Calculations on Ba$_2$SrCrN$_3$ (P2$_1$/m, No. 11) with r²SCAN+rVV10 yield a mean atomic volume of 22 Å3/atom.
Calculations on Rb$_2$PbGeBr$_6$ (Pc, No. 7) with DFT (r2SCAN) yield a heat of formation of -1.3 eV atom⁻¹.
Calculations on BaRh$_2$Al$_2$ (I4/mmm, No. 139) with DFT (PBE) yield a mean atomic volume of 21 Å3/atom.
Calculations on Hf2TiSb (Cmcm) with DFT (r2SCAN) yield a D$_{calc}$ of 10.78 g cm⁻³, an energy above the convex hull of competing phases of 151 meV per atom, a cohesive energy of 5.29 eV atom⁻¹ and a total density of states (TDOS) at E$_F$ of 0.62 per eV per atom.
Calculations on InSBr (R3m) with optB86b-vdW yield a heat of formation of -0.7 eV atom⁻¹.
With DFT (r2SCAN), we obtain for LiRh2Ga (Fm-3m) a mean atomic volume of 13 Å3/atom.
Calculations on KAgCO3 (P-6) with HSE06+D3 yield a theoretical lowest direct bandgap of 4.68 eV, a D$_{calc}$ of 3.80 g cm⁻³ and an energy above the convex hull of competing phases of 34 meV per atom. In the lab, KAgCO3 (phase not stated) shows a density of 3.769 g/cm³.
Calculations on Ti$_3$NbCN$_3$ (R3m, No. 160) with PBEsol, at 300 K with vibrations yield an atomic volume at 300 K with phonon contributions (PBEsol) of 9.86 Å3/atom.
Calculations on Cd$_4$Tl$_3$ (R-3m, No. 166) with DFT (r2SCAN) yield a total magnetic moment per atom of 0.0 μB/atom.
Calculations on CuAu2Sn3Sb3 (R3m) with DFT (r2SCAN) yield a heat of formation of 0.0 eV atom⁻¹.
Calculations on BaBeSb2 (P4/nmm) with r²SCAN+rVV10 yield a total magnetic moment per atom of 0.0 μB/atom.
Calculations on Na2ThSb2 (P-3m1) with r²SCAN, of the electrons alone, at long wavelengths yield a birefringence Δn of 0.710 and an index of refraction (n) of 3.209.